DFT results

[optPBE-vdW] LaPdAl4Ge2 (R-3m): volume per atom = 20.9 Å³/atom
[PBEsol] SrCoAl6 (P4/mmm): electrical resistivity at 300 K = 14.0 μΩ·cm
[optPBE-vdW] VSnTaS6 (P3m1): calculated VBM–CBM gap = 0.00 eV
[mTASK] Ca2SnTe3 (P-3m1): mh* (harmonic average over directions) = 0.382 m0
[r2SCAN] YNbO4 (yttrium orthoniobate) (P2/c): lowest Γ-point phonon frequency excluding acoustic modes (imaginary reported as negative) = 138.3 cm^-1, mean phonon thermal conductivity κph at a temperature of 300 K = 6.639 W/mK, average lattice thermal conductivity of the isotopically pure crystal at 300 K = 6.641 W/mK
[EV93] Mg2InPN4 (Pmn2_1): me* = 0.30 m0
[LDA] TaCu2In (Fm-3m), under biaxial strain of +3% in the (110) plane, other dimensions fixed: density of electronic states g(E) within roughly 0.2 eV on either side of the Fermi level = 0.551 states/eV per atom, mean Fermi speed = 3.203 10⁵ m/s
[PET-OMat-S (machine-learned potential)] CoAuIn4 (P4/mmm): shear modulus (VRH average) = 22.01 GPa, E_VRH = 60.04 GPa, stiffness matrix element C11 = 100.6 GPa, stiffness matrix element C12 = 61.16 GPa, stiffness matrix element C13 = 58.04 GPa, stiffness matrix element C33 = 105.2 GPa
[PBEsol] Si2Ge3C (Imm2), under biaxial strain of +1% in the (001) plane, other dimensions fixed: lowest Γ-point phonon frequency excluding acoustic modes (imaginary reported as negative) = 92.77 cm^-1
[HISS] Ga3AsSb2 (P6_3mc): calculated VBM–CBM gap = 0.35 eV
[r2SCAN] LaAgCuAl3 (P-6m2): volume per atom = 18.7 Å³/atom
[vdW-DF3-opt1] SrMgBiH (P4/nmm): volume per atom = 23.2 Å³/atom
[r2SCAN+rVV10] Ge5SiC2 (R3m): ΔHf = 0.50 eV atom⁻¹
[r2SCAN] ordered BeZn0.5Cd0.5Se2 (I-4): crystallographic density Dx = 5.062 g/cc, ⟨dNN⟩ = 2.323 Å, unit cell dimension a = 5.579 Å, unit-cell parameter c = 10.79 Å, average distance d_avg from Cd to the 4 nearest atoms = 2.615 Å, average distance d_avg from Zn to the 4 nearest atoms = 2.473 Å
[MACE-MPA-0 (machine-learned potential)] ordered W1.5Mo0.5Ru (P4/mmm): ΔHf = 0.21 eV atom⁻¹
[r2SCAN+SOC] Nb4Co3Ir (I4/mmm): density of electronic states g(E) within roughly 0.2 eV on either side of the Fermi level = 0.952 states/eV per atom
[PBEsol] ordered KAuSe0.5S1.5 (Amm2): mh* (harmonic average over directions) = 1.945 m0, shear modulus (VRH average) = 12.33 GPa, E_VRH = 31.97 GPa, highest Γ-point phonon frequency of the simulation cell = 322.7 cm^-1, KAuSe2–KAuS2 mixing energy (P4/mbm endmembers as reference) = 3.619 meV atom⁻¹, VRH Poisson's ratio = 0.296
[PBEsol] TiNbO4 (Cmmm): ΔHf = -2.86 eV atom⁻¹
[HSE06] cubic spinel cadmium indium oxide, -1.2% isotropic strain within the (111) plane: unit cell dimension a = 9.149 Å, crystallographic density Dx = 7.047 g/cc, ⟨dNN⟩ = 2.174 Å, minimum first-shell distance around Cd = 2.185 Å, longest Cd–neighbour distance in the first coordination sphere = 2.197 Å, εzz (z normal to the (111) plane) = 1.033 %; vs lab value: unstrained CdIn2O4 (spinel, Fd-3m): a = 9.167 Å, density = 6.92 g/cm³ (powder)
[r2SCAN] Au2ZnSiO4 (I-4): volume per atom = 13.1 Å³/atom
[HISS] LaMgAg2In2 (P-3m1): density of electronic states g(E) within roughly 0.2 eV on either side of the Fermi level = 0.507 states/eV per atom, shear modulus (VRH average) = 25.71 GPa, E_VRH = 67.74 GPa, stiffness matrix element C11 = 110.9 GPa, stiffness matrix element C12 = 45.81 GPa, stiffness matrix element C13 = 45.84 GPa
[LDA] Sn3Si5GeC3 (Cm): calculated VBM–CBM gap = 0.00 eV
[SOGGA] SrSi2 (P63mc): bulk elastic modulus = 63 GPa; vs lab value: SrSi2 (SrSi2 type, P4332): bulk modulus = 50.3 GPa
[PBEsol] Mn5Fe (Cmmm) (remark: doubtful): ΔHf = -0.02 eV atom⁻¹